{"compound": "boron monoselenide", "system": "Si replacing B in a sheet, 1/32 substitution", "method": "PBEsol", "remark": "doubtful: the moment doesn't fit the electron count, so bands are partly filled on this k-mesh", "total spin moment ms of the cell [Bohr magnetons]": 0.588, "maximum local spin moment [Bohr magnetons]": 0.033}